1. Sn3Si2Ge in Imm2, No. 44, (001)-plane biaxial strain: -1%: PET-OMat-S+D3(BJ) (machine-learned potential) total energy per atom referenced to zero strain 1.495 meV atom⁻¹, half-trace of the in-plane stress tensor (compression negative) -0.903 GPa
2. TiPt6Pd in P4/mmm, No. 123, (001)-plane biaxial strain: +2%: EAM (force field) total energy per atom referenced to zero strain 6.444 meV atom⁻¹, half-trace of the in-plane stress tensor (compression negative) 3.207 GPa